Calculated properties

compound, symmetry, functional, remark, hole effective mass (harmonic mean over directions) [m₀]
Ag2GaBO4, I-4, DFT-PBEsol, doubtful, 2.935